the reaction Ru(EtCp)2* + H* → Ru(EtCp)* + EtCpH* on Ru(10-15) (EtCpH: 1-ethylcyclopentadiene) was studied in RPBE//rev-vdW-DF2 (remark: this method puts whole depositions too far uphill), where its reaction energy (each species adsorbed separately) equals -2.37 eV.